With unimolecular rate theory on CCSD(T)//PBE0-D3(BJ), we obtain for gaseous AlH2(hfac) (10 Pa in 100 Pa of N2, hfac: hexafluoroacetylacetonate) (remark: the same calculation in ωB97M-V missed its lab check on main-group rates) a log10 of an upper bound on the summed rates of all one-step unimolecular decomposition channels in s⁻¹ at 100 °C of -21.0, a log10 of an upper bound on the summed rates of all one-step unimolecular decomposition channels in s⁻¹ at 200 °C of -13.1, a log10 of an upper bound on the summed rates of all one-step unimolecular decomposition channels in s⁻¹ at 300 °C of -8.0, a log10 of an upper bound on the summed rates of all one-step unimolecular decomposition channels in s⁻¹ at 400 °C of -4.3 and a lower bound on the temperature at which the total one-step unimolecular decomposition rate reaches 0.01 s⁻¹ of 485 °C.

Calculations on gaseous MoO2F (p = 10 Pa, p(N2) = 100 Pa) with unimolecular rate theory on PBE0-D3(BJ) (remark: the same calculation in ωB97M-V missed its lab check on main-group rates) yield a log10 of an upper bound on the summed rates of all one-step unimolecular decomposition channels in s⁻¹ at 100 °C of -63.6, a log10 of an upper bound on the summed rates of all one-step unimolecular decomposition channels in s⁻¹ at 200 °C of -47.4, a log10 of an upper bound on the summed rates of all one-step unimolecular decomposition channels in s⁻¹ at 300 °C of -36.9 and a log10 of an upper bound on the summed rates of all one-step unimolecular decomposition channels in s⁻¹ at 400 °C of -29.6.

With unimolecular rate theory on PBE0-D3(BJ), we obtain for gaseous CH3N(CH3)CHCHN(CH3)CH3 (p = 10 Pa, p(N2) = 100 Pa) (remark: the same calculation in ωB97M-V missed its lab check on main-group rates; faster routes may be missing) a log10 of an upper bound on the summed rates of all one-step unimolecular decomposition channels in s⁻¹ at 100 °C of -12.3, a log10 of an upper bound on the summed rates of all one-step unimolecular decomposition channels in s⁻¹ at 200 °C of -5.5, a log10 of an upper bound on the summed rates of all one-step unimolecular decomposition channels in s⁻¹ at 300 °C of -1.1, a log10 of an upper bound on the summed rates of all one-step unimolecular decomposition channels in s⁻¹ at 400 °C of 2.0 and a lower bound on the temperature at which the total one-step unimolecular decomposition rate reaches 0.01 s⁻¹ of 275 °C.

Calculations on gaseous CH3CH2CCH (10 Pa in 100 Pa of N2) with unimolecular rate theory on PBE0-D3(BJ) (remark: the same calculation in ωB97M-V missed its lab check on main-group rates; faster routes may be missing) yield a log10 of an upper bound on the summed rates of all one-step unimolecular decomposition channels in s⁻¹ at 100 °C of -25.6, a log10 of an upper bound on the summed rates of all one-step unimolecular decomposition channels in s⁻¹ at 200 °C of -16.3, a log10 of an upper bound on the summed rates of all one-step unimolecular decomposition channels in s⁻¹ at 300 °C of -10.3, a log10 of an upper bound on the summed rates of all one-step unimolecular decomposition channels in s⁻¹ at 400 °C of -6.2 and a lower bound on the temperature at which the total one-step unimolecular decomposition rate reaches 0.01 s⁻¹ of 555 °C.

Calculations on gaseous Hacac (10 Pa in 100 Pa of N2, Hacac: acetylacetone (enol)) with unimolecular rate theory on ωB97M-V//PBE0-D3(BJ) (remark: this method missed its lab check on main-group rates; faster routes may be missing) yield a log10 of an upper bound on the summed rates of all one-step unimolecular decomposition channels in s⁻¹ at 100 °C of -34.2, a log10 of an upper bound on the summed rates of all one-step unimolecular decomposition channels in s⁻¹ at 200 °C of -23.0, a log10 of an upper bound on the summed rates of all one-step unimolecular decomposition channels in s⁻¹ at 300 °C of -15.7, a log10 of an upper bound on the summed rates of all one-step unimolecular decomposition channels in s⁻¹ at 400 °C of -10.6 and a lower bound on the temperature at which the total one-step unimolecular decomposition rate reaches 0.01 s⁻¹ of 680 °C.

With unimolecular rate theory on ωB97M(2)//PBE0-D3(BJ), we obtain for gaseous AlCpI2 (p = 10 Pa, p(N2) = 100 Pa) (remark: the same calculation in ωB97M-V missed its lab check on main-group rates) a log10 of an upper bound on the summed rates of all one-step unimolecular decomposition channels in s⁻¹ at 100 °C of -26.3, a log10 of an upper bound on the summed rates of all one-step unimolecular decomposition channels in s⁻¹ at 200 °C of -16.6, a log10 of an upper bound on the summed rates of all one-step unimolecular decomposition channels in s⁻¹ at 300 °C of -10.3, a log10 of an upper bound on the summed rates of all one-step unimolecular decomposition channels in s⁻¹ at 400 °C of -5.9 and a lower bound on the temperature at which the total one-step unimolecular decomposition rate reaches 0.01 s⁻¹ of 525 °C.

Calculations on gaseous SiF3I (p = 10 Pa, p(N2) = 100 Pa) with unimolecular rate theory on r²SCAN-D4//PBE0-D3(BJ) (remark: the same calculation in ωB97M-V missed its lab check on main-group rates) yield a log10 of an upper bound on the summed rates of all one-step unimolecular decomposition channels in s⁻¹ at 100 °C of -28.4, a log10 of an upper bound on the summed rates of all one-step unimolecular decomposition channels in s⁻¹ at 200 °C of -19.4, a log10 of an upper bound on the summed rates of all one-step unimolecular decomposition channels in s⁻¹ at 300 °C of -13.6, a log10 of an upper bound on the summed rates of all one-step unimolecular decomposition channels in s⁻¹ at 400 °C of -9.7 and a lower bound on the temperature at which the total one-step unimolecular decomposition rate reaches 0.01 s⁻¹ of 775 °C.